Simulation summary

Within GGA-PBEsol, Ti4GeSi7 (space group C2) (+3.6% [001]/[010] shear strain) is found to have a density of electronic states g(E) within roughly 0.4 eV on either side of the Fermi level of 0.366 states/eV per atom.
Within r²SCAN, MnFe2Pd4Ni5 (space group Pmm2) (biaxial ε∥ = -2%, (001) plane) is found to have a density of electronic states g(E) within roughly 0.4 eV on either side of the Fermi level of 0.549 states/eV per atom, a degree of spin polarisation around EF of -49.11 % and a largest local magnetic moment (spin contribution) of 3.716 μ_B.
SbBN2 (space group Amm2) (lattice fixed to that of AlBN2) was studied in r²SCAN, where its density of electronic states g(E) within roughly 0.4 eV on either side of the Fermi level equals 0.282 states/eV per atom.
Fe3GaC (space group Pm-3m) (spins alternating (111) planes) was studied in GGA-PBE (remark: doubtful), where its density of electronic states g(E) within roughly 0.4 eV on either side of the Fermi level equals 0.772 states/eV per atom and its total energy with respect to the ferromagnetically initialised solution equals -14.03 meV per Fe atom.